Calculated properties

| crystal | space group | system | theory | remark | result |
|---|---|---|---|---|---|
| NH3 adsorbed on the (0001) surface of Ru precovered with 3.1 Me-amd per nm² | - | 1.59 nm² cell, Me-amd: N,N'-dimethylacetamidinate | r2SCAN+rVV10//rev-vdW-DF2 | the same calculation in rev-vdW-DF2 missed its lab check on clean surfaces; the clean surface's cell may differ in width | change in adsorption energy from the clean surface (positive if weaker) 0.60 eV |
| the aqueous cleavage of the Sn-O bond of Sn(CH3)(OH)2-OSn(OH)2CH3 (a cluster model of a tin-oxo resist) by HF2⁻ with NH4⁺ | - | 3 further explicit waters, etchant at 1 mol/L, its parts already together, a path on which the metal first binds the new group | r2SCAN-D4/SMD//B3LYP-D4 | this method missed its lab check; includes the metal's uptake of water; the metal may hold too few waters; forms with a further bridge, which can be much lower, were left out | Gibbs energy of the reactant complex relative to the separated reactants (25 °C) -38.4 kJ/mol; Gibbs energy of the first transition state relative to the separated reactants (Sn-F forms, 25 °C) -8.9 kJ/mol; Gibbs energy of the second transition state relative to the separated reactants (Sn-F forms, 25 °C) -33.0 kJ/mol; Gibbs energy of the second intermediate relative to the separated reactants (with the bond whole and a new group other than water on the metal, 25 °C) -66.8 kJ/mol; Gibbs energy of the third transition state relative to the separated reactants (2 H transfers, 25 °C) -55.9 kJ/mol |
| amorphous multicomponent oxide with In, Ga and Zn cations in a mole ratio of 3:1:2 | - | In atom (bonded to 5 O and 1 H; to 5 O without the defect; 1.91 Å from the defect) at interstitial H (charge -1; as H on metal; nearest metals Zn at 1.7 Å, In at 1.9 Å, In at 2.2 Å, In at 2.8 Å and In at 3.2 Å) | LAK on r2SCAN geometries | such values missed their lab check, which had only other elements; a learned potential made the glass; usually not the lowest form at this charge | quadrupole coupling C_Q of ¹¹⁵In -295 MHz |
| hydroxylated α-cristobalite SiO2(101) (single silanols, 4.9 OH/nm²) | - | band of the Si-O stretch of OH bonded to Hf and Si (one mode per cell) at the reacting site after the step O-H* + HfCl4 → O-HfCl3* + HCl, lateral cell size 1.6 nm² | r2SCAN+rVV10 | such values missed their lab check in r2SCAN+rVV10; the product may have lower forms; less sure, as it couples to atoms that were held | harmonic wavenumber 829 cm-1; harmonic wavenumber with D in place of H 809 cm-1 |
| amorphous In-Zn oxide (In:Zn = 1:2) | - | Zn atom (bonded to 5 O; 2.42 Å from the defect) at an O vacancy holding two H (charge +2; as one H on metal and a hydroxyl; the missing O was bonded to 2 In and 1 Zn; nearest metals Zn at 1.9 Å, In at 2.0 Å, In at 2.0 Å, In at 3.2 Å and Zn at 3.9 Å) | LAK on r2SCAN geometries | such values missed their lab check; a learned potential made the glass | quadrupole coupling C_Q of ⁶⁷Zn -15.2 MHz |
| RhAl | Pm-3m | Mo migration by the vacancy mechanism, on Rh's site, paired with a vacancy of Rh, rich limits set by the pure elements or spontaneous vacancies, ignoring other compounds | r2SCAN | this method missed its lab check; diffusion in real samples may be far faster | activation energy of diffusion with equilibrium vacancies (Rh-rich) 5.35 eV; activation energy of diffusion with equilibrium vacancies (Al-rich) 3.57 eV |
| fluorinated α-Al2O3(1-102) with 8.2 terminal and 8.2 bridging F per nm² | - | etch step *AlF + *O + HF(g) + HF(g) → *AlF-F + *O-H + HF(g), where F is shared with Al (HF splitting its H-F bond over AlF and O, with a second HF as the proton's relay), at a site with one Al that starts bonded to O at 1.83, O at 1.85, O at 1.88, O at 1.94, O at 2.00 and F at 1.93 Å, 1.22 nm² cell | rev-vdW-DF2//r2SCAN+rVV10 | not checked against measurements; a barrierless path may exist; a higher saddle may lie on the way; other bonds change too; the barrier may be largely the molecule's release from another site; the product isn't quite the equation's; the saddle covers only a later part of the step; the saddle covers only part of the step; the surface is metastable, as it has a lower form | reverse barrier (from the adsorbed products) 2.27 eV |
| additional O atom in a-WSi2 | - | ensemble mean over cells, highest-energy saddle on the easiest percolating route | r2SCAN | a learned potential made the glass | coordination number of O 3.3 |
| Si0.5Ge0.5(100)-2×1:H (one per dimer atom) after H→Cl exchange at 1.6 per nm² | - | recoil ejection of Cl from the surface, PKA: outermost Cl with 1 Cl–Si bond to the surface, direction: outward normal, cell: 1.22 nm², temperature: 0 K | PBEsol on r2SCAN geometries | not checked against measurements | frozen-atom removal energy (to take neutral Cl far away with every atom frozen) 4.43 eV |
| heavily Cd-doped GaAlAs2 (P-4m2) with 6.25% substitution on the Al sublattice (6.8×10²⁰ cm⁻³) | - | neutral dopants arranged periodically in an ordered alloy, fixed undoped r2SCAN cell, without spin-orbit interaction | HSE06 on r2SCAN geometries | this method missed its lab check | computed change in the band gap on doping (between the host-like band edges) -0.108 eV |
| amorphous multicomponent oxide with In, Ga and Zn cations in a mole ratio of 3:2:1 | - | O atom (bonded to 2 In and 1 Ga; 3.00 Å from the defect) at an O vacancy (charge +2; the missing O was bonded to 3 In and 1 Ga; nearest metals In at 2.3 Å, In at 2.4 Å, Ga at 2.4 Å, In at 2.5 Å and Ga at 3.7 Å) | LAK on r2SCAN geometries | such values missed their lab check; a learned potential made the glass | quadrupole coupling C_Q of ¹⁷O 4.81 MHz |
| gaseous P(OEt)3 | - | name: triethoxyphosphine | CCSD(T)//ωB97X-D3(BJ) | not checked against measurements | vertical ionization energy 9.00 eV; adiabatic ionization energy 7.88 eV |
| an extra F atom in amorphous Ir45Ta55 | - | in one cell, at the highest saddle of the easiest endless path, with nearby atoms Ta 2.03, Ta 2.12, Ta 2.15, Ta 2.40 Å away, without zero-point energy | RPBE on rescaled r2SCAN geometries | not checked against measurements; for H in metallic glasses such barriers are mostly above the measured ones; a learned potential made the glass | activation energy of permeation (per atom, from F2 gas) 0.10 eV |
| normal As-As bond close to the interface between Al2O3 and the As-terminated GaAs(001) surface | - | 1.0 Å into the GaAs from interface 1, the upper As-terminated (001) face of GaAs against Al2O3, total charge +1, reaction: among the atoms of As-H-As, a step that breaks As-As and As-H and forms As-As and As-H | HSE06 + transition-state theory with a kT/h prefactor | one path at one site in one model; a more direct path may be much lower; not checked against measurements | log10 of the zero-point-corrected forward rate per second (at 125 °C) 1.4; log10 of the zero-point-corrected forward rate per second (at 400 °C) 6.3; log10 of the zero-point-corrected reverse rate per second (at 125 °C) -2.7; log10 of the zero-point-corrected reverse rate per second (at 400 °C) 3.9 |
| O transfer to the surface (MoO2Br2* → MoOBr2* + O*) on the Si-terminated Mo3Si(110) slab with a preadsorbed Mo layer of 17.7 atoms nm⁻² | - | simulation cell of 1.35 nm² in the surface plane | rev-vdW-DF2 | this method missed its lab check on clean surfaces' barriers; the barrier may be too high, as the path starts above the reactants' lowest state | energy of the transition state relative to the gas-phase reactant -7.11 eV |
| hydroxylated (-111) surface of monoclinic HfO2 (2.3 terminal OH/nm², 2.3 bridging OH/nm², 2.3 H2O/nm²) | - | C atom (in C9H21O3Ti; bonded to 3 H and C; one of 6 alike) of the adsorbed product of the step O-H* + Ti(OiPr)4 → O-Ti(OiPr)3* + iPrOH, at a coverage of 0.76/nm² | HSE06 ΔSCF on r2SCAN+rVV10 geometries | not checked against measurements; the product may have lower forms | core-level C 1s binding-energy shift (relative to C bonded to 3 H and C in gaseous Ti(OiPr)4) -0.55 eV |
| zinc-blende InP | F-43m | Sn on In's site next to a vacancy of P, charge +2, atom: Sn with 3 P at 2.60 to 2.61 Å, part of the defect | r2SCAN | - | Bader charge of Sn (ground state) 0.57 e |
| gaseous AlMe3(PH3) | - | name: trimethyl(phosphine)aluminium | G0W0@ωB97X-D3(BJ)//ωB97X-D3(BJ) | - | binding energy of occupied level 1 (counted from the highest, with levels of like energy grouped) 9.5 eV |
| diamond-cubic Ge | - | V_Ge–V_Ge, ground-state structure at each charge state q | DD-r2SCAN | the spin is unsure | lowest principal value of the elastic dipole (positive if it expands the crystal) (charge 0) -17.3 eV; middle principal value of the elastic dipole (positive if it expands the crystal) (charge 0) -17.3 eV; highest principal value of the elastic dipole (positive if it expands the crystal) (charge 0) -1.4 eV |
| Nb5B6 | Cmmm | axes labelled so that a is shorter than b | TASK | not checked against measurements | ballistic conductance per area (across the (111) plane) 0.581 ×10¹⁵ S/m²; ballistic conductance per area (mean over all planes) 0.593 ×10¹⁵ S/m² |
| amorphous multicomponent oxide with In, Ga and Zn cations in a mole ratio of 1:1:2 | - | O atom (bonded to 1 In and 3 Zn; 2.93 Å from the defect) at an O vacancy (charge +2; the missing O was bonded to 4 Zn; nearest metals Zn at 1.9 Å, Zn at 2.2 Å, Zn at 2.4 Å, Zn at 2.7 Å and Zn at 2.9 Å) | HSE06 on r2SCAN geometries | such values missed their lab check; a learned potential made the glass | quadrupole coupling C_Q of ¹⁷O 1.79 MHz |
| La interstitial in a-HfO2 | - | charge q = +3, E_F − E_VBM = E_g/2, mean of the per-cell minimum-energy sites | r2SCAN+rVV10 on r2SCAN geometries | not checked against measurements; a learned potential made the glass | solution energy (against bulk La) -4.76 eV; solution energy (against a free La atom) -8.97 eV |
| zinc blende GaN with Sr on 16.7% of the cation sites and Ti on 16.7% of the cation sites | - | stress-free, one quasi-random Ga32Sr8Ti8N48 cell | r2SCAN+rVV10 | - | volume per cation site 25.47 Å³ |
| fluorine interfacial diffusion at the coincidence-lattice interface of W(110) against N-terminated TiN(111) | - | coincidence-site match of 14:13 surface cells, θ = 0.8°, TiN strain 0.8%, -2.2% | RPBE | the same calculation in r2SCAN missed its lab check; an idealized interface | energy of the substitutional F above the most stable state of F there 0.00 eV; energy of the pair of substitutional F and a vacancy on W sites above the most stable state of F there 0.83 eV |